DFT results

| Compound | Symmetry | Theory | Result |
|---|---|---|---|
| C22H28Cd2Cl2N4O6 | P-1 | r²SCAN+rVV10 | nearest neighbours (H–O) 1.00 Å; nearest neighbours (N–H) 1.03 Å; nearest neighbours (H–C) 1.08 Å; nearest neighbours (C–O) 1.26 Å; nearest neighbours (N–C) 1.32 Å; nearest neighbours (N–Cd) 2.26 Å |
| TlNbOCl4 | C2 | r²SCAN+rVV10 | field gradient Vzz (O) -1.77 ×10²¹ V/m²; field gradient's asymmetry (O) 0.23; quadrupole coupling size (O) 1.09 MHz; highest NQR line (O) 0.325 MHz |